Computed values

## In-Ga-O in the amorphous phase (In:Ga at. ratio 1:5), O atom (neighbours Ga at 1.90 Å (which has 4 O), Ga at 2.00 Å (3 O), Ga at 2.02 Å (3 O), In at 2.31 Å (6 O); 2.87 Å from the defect) at an O vacancy holding one H (charge -1; as H on metal; the missing O was bonded to 3 Ga; nearest metals Ga at 2.0 Å, Ga at 2.2 Å, Ga at 2.2 Å, Ga at 3.4 Å and In at 3.5 Å)
LAK ΔSCF on r2SCAN geometries results
remark: not checked against measurements; a learned potential made the glass; it may ionize in a larger cell; metals trap two of the electrons, and in HSE06 such forms are almost never as stable as charge +1; without the cell's charged background, about 0.2 eV higher per unit of positive charge
ΔEB(O 1s) with respect to the pristine-film O average: 0.15 eV

## a free-standing (101) film of 8 cation layers cut from non-polar orthorhombic (Pbcn) Hf0.5Zr0.5O2, indexed on a 4.9 × 5.7 × 5.2 Å cell, Hf and Zr in alternate planes, with 2 H2O taken up on each face per 41 Å² cell
r2SCAN+rVV10 results
remark: not checked against measurements; it may have no barrier to the lower form; sensitive to the arrangement of H; only metastable
vertical distance from cation layer 7 to cation layer 8, counted from the face where the vacuum level is higher: 1.665 Å

## a-In–Ga–Zn–O with cation ratio In:Ga:Zn = 3:2:1, Ga atom (bonded to 5 O; 3.25 Å from the defect) at interstitial H (charge -1; as H on metal; nearest metals Ga at 1.7 Å, In at 2.1 Å, In at 2.1 Å, In at 2.9 Å and Ga at 3.2 Å)
LAK on r2SCAN geometries results
remark: such values missed their lab check; a learned potential made the glass; usually not the lowest form at this charge
⁷¹Ga quadrupole coupling C_Q (eQV_zz/h): 18.2 MHz

## a-In–Ga–Zn–O with cation ratio In:Ga:Zn = 1:1:4, O atom (bonded to 1 Ga and 3 Zn; to 1 Ga and 2 Zn without the defect; 3.44 Å from the defect) at interstitial H (charge +1; as a hydroxyl; nearest metals Zn at 2.4 Å, Zn at 2.4 Å, Zn at 2.5 Å, Zn at 2.7 Å and In at 2.7 Å)
HSE06 on r2SCAN geometries results
remark: such values missed their lab check; a learned potential made the glass
¹⁷O quadrupolar coupling constant C_Q: 1.70 MHz

## pristine (010) surface of β-Ga2O3, ordered monolayer of the thiol C10H5F17S (R-SH → RS* + H*, R = 1H,1H,2H,2H-perfluorodecyl, H* on a surface anion), surface density 1.46 molecules per nm², 1 in each cell
r2SCAN+rVV10 on rev-vdW-DF2 geometries results
remark: not checked against measurements; the uncoated surface has a lower, rebuilt form
ΔE_rxn per molecule (vs uncoated surface + gas, negative if favourable): -3.93 eV

## bixbyite In2O3 [Ia-3], Ga on In's site next to Zr on In's site, charge +1, on the In site with 6 O at 2.18 Å and the In site with 6 O at 2.13 to 2.23 Å, atom: Ga with 6 O at 2.02 to 2.11 Å, part of the defect
HSE06 ΔSCF on r2SCAN geometries results
remark: such values missed their lab check, which had only other elements
ΔEB(Ga 2p) relative to Ga_In (q = 0): 0.33 eV

## Mo2N [I41/amd], interstitial Re
PBEsol on r2SCAN geometries results
remark: not checked against measurements; the host's order may not be its lowest; the perfect host can distort, which makes this less sure; a lower, disordered structure isn't counted
dissolution energy of Re, referenced to bulk Re: 7.07 eV

## layered hexagonal (held flat) GaN with Lu on 33.3% of the cation sites, clamped to the wurtzite phase's (0001) plane at 0% biaxial strain, one quasi-random Ga32Lu16N48 cell
r²SCAN results
remark: not checked against measurements
lattice parameter a: 3.365 Å
c-axis lattice parameter: 5.077 Å

## TaSi2 [P6_222, hexagonal], substitutional Ga on the Si site (Ga_Si), chemical-potential range limited by precipitation of the pure elements or by vacancies forming spontaneously, without other compounds as competing phases
RPBE on r2SCAN geometries results
remark: not checked against measurements
defect formation energy of dissolved Ga, Ta-rich chemical potentials, bulk Ga reference: -0.28 eV
defect formation energy of dissolved Ga, Si-rich chemical potentials, bulk Ga reference: 0.38 eV

## rutile SnO2 [P42/mnm], Mn on Sn's site, charge -1, spin 2, about C2h symmetry, nucleus: Mn with 6 O at 1.95 to 2.12 Å, part of the defect and with the most spin
r2SCAN on HSE06 geometries results
remark: not checked against measurements
⁵⁵Mn quadrupole coupling constant CQ: 63.3 MHz

## initially unpassivated silicon (111), 2×2 adatom model with rest atoms, after adsorbing 11.7 fluorine atoms per nm², reaction HF(g) → F(surface) + 1/2 H2(g), A = 1.53 nm² per surface cell
rev-vdW-DF2//r2SCAN+rVV10 results
remark: r2SCAN+rVV10 missed its lab check on metals; a rebuilt layer, which a real surface needn't reach
mean energy change of the reaction on going from zero to this coverage: -1.72 eV

## beta-Si3N4, complex of Si on the N site and substitutional Al on the Si site (Si_N–Al_Si), N site with Si coordination number 3 and average bond distance 1.73 Å, supercell moment 1 μB for charge +3, 0 μB for charge +2, metastable atomic arrangement for charge +2
r²SCAN results
remark: one charge is never the lowest (negative U)
mass-weighted displacement ΔQ between charge states +3 and +2: 1.92 amu^½ Å
largest atomic displacement between the +3 and +2 charge states: 0.26 Å

## inward transport of O at the Si-terminated C49-TiSi2(021) surface, axes a < c < b, the most weakly bound atom of an adsorbed layer of 9.8 O atoms/nm² (8 per cell), with the others left on the surface, from its most stable site on the surface to that up to 2.37 Å deep
BEEF-vdW on rescaled rev-vdW-DF2 geometries results
remark: not checked against measurements; the real surface would probably be partly covered by its own adatoms; the layer reconstructs the surface, and other reconstructions may be lower; the highest saddle may be that of a move along the surface; not the effective barrier, as the route passes a lower minimum that would trap the atom
energy of the saddle point relative to the starting site, without zero-point energy: 1.02 eV

## HfB2 [P6/mmm, hexagonal], Be_i migration
r²SCAN results
local magnetic moment on Be in the most stable configuration: 0 μB
defect relaxation volume in the ground state: 16.3 Å³
minimum Be-B distance in the ground state: 1.92 Å

## (001) face of bare monoclinic ZrO2, ordered monolayer of the carboxylic acid C19H38O2 (R-COOH → RCOO* + H*, R = octadecyl, H* on a surface anion), surface density 2.48 molecules per nm², 2 in each cell
optB88-vdW on rev-vdW-DF2 geometries results
remark: not checked against measurements; the surface may rebuild to a lower form; includes a rearrangement of the surface
ΔE_rxn per molecule (vs uncoated surface + gas, negative if favourable): -4.39 eV

## wurtzite GaN [P6_3mc, hexagonal], complex of a N vacancy and substitutional Mn on the Ga site (V_N–Mn_Ga), net spin moment: 4 μB for charge +1, 5 μB for charge 0, metastable defect configuration for charge +1
DD-r2SCAN results
remark: such values missed their lab check
emission bandwidth at 0 K for electron capture by a center of charge +1: 0.44 eV

## one adsorbed Ag atom on an W(100) substrate
GGA-PBEsol results
remark: the same calculation in r2SCAN+rVV10 missed its lab check on metal adatoms
ΔE_ads from the free atom (negative = exothermic): -3.418 eV

## protolytic cleavage of a ligand from SnCl4 by (CH3)3CNH2 yielding Sn((CH3)3CNH)Cl3 and HCl in the gas phase
r2SCAN-D4//ωB97X-D3(BJ) results
enthalpy change of the reaction at 298 K: 57.3 kJ mol⁻¹

## Ta [Im-3m, cubic], Pd randomly substituted for Ta, 3.0 defects per 100 lattice sites
GGA-PBEsol results
typical Pd–Pd NN distance: 4.72 Å
typical dNN(Pd→Ta): 2.82 Å
typical Ta–Ta NN distance: 2.81 Å

## 4H-SiC [P63mc], Si on C's site next to interstitial O, on the hexagonal site of C, net spin 1 μB at charge -1 and 0 μB at charge -2
HISS results
remark: one charge is never the lowest (negative U)
mass-weighted displacement ΔQ between charge states -1 and -2: 2.01 amu^½ Å
largest atomic displacement between the -1 and -2 charge states: 0.26 Å

## In-Zn-O in the amorphous phase (In:Zn at. ratio 1:2), O atom (bonded to 1 In and 2 Zn; to 1 In and 3 Zn without the defect; 1.48 Å from the defect) at interstitial H (charge +1; as a hydroxyl; nearest metals Zn at 2.3 Å, Zn at 2.4 Å, Zn at 2.5 Å, In at 2.6 Å and Zn at 2.7 Å)
r²SCAN results
remark: such values missed their lab check; a learned potential made the glass; includes a lasting rearrangement of the glass
¹⁷O quadrupolar coupling constant C_Q: 2.86 MHz
asymmetry ηQ of the quadrupole coupling tensor: 0.47

## amorphous Ga-Zn oxide (Ga:Zn = 1:5), Zn atom (neighbours O at 1.86, 1.94, 2.19 and 2.26 Å; nearest metal Zn at 2.84 Å; 2.59 Å from the defect) at interstitial H (charge +1; as a hydroxyl; nearest metals Zn at 2.5 Å, Ga at 2.5 Å, Zn at 2.5 Å, Zn at 2.6 Å and Zn at 2.7 Å)
r2SCAN ΔSCF results
remark: not checked against measurements; a learned potential made the glass; without the cell's charged background, about 0.2 eV higher per unit of positive charge
ΔEB(Zn 2p) with respect to the pristine-film Zn average: 0.75 eV

## GeTe [R3m], polar rhombohedral structure, in uniaxial strain normal to (0001), lateral lattice held
r²SCAN results
d(Ge–Te) of the most stretched bond at tensile strain ε = 0%: 3.297 Å
d(Ge–Te) of the most stretched bond at tensile strain ε = 1.2%: 3.327 Å
d(Ge–Te) of the most stretched bond at tensile strain ε = 3%: 3.374 Å
d(Ge–Te) of the most stretched bond at tensile strain ε = 6%: 3.453 Å
d(Ge–Te) of the most stretched bond at tensile strain ε = 9%: 3.533 Å
d(Ge–Te) of the most stretched bond at tensile strain ε = 12%: 3.615 Å

## pristine Co(0001), ordered monolayer of the phosphonic acid C18H39O3P (R-PO(OH)2 → RPO3H* + ½ H2, R = octadecyl)
optB88-vdW on rev-vdW-DF2 geometries results
remark: not checked against measurements; a small difference, which magnifies errors
incremental reaction energy per added molecule (3.17 → 3.81 nm⁻², negative if exothermic): -3.5 eV
incremental reaction energy per added molecule (3.81 → 4.76 nm⁻², negative if exothermic): -4.3 eV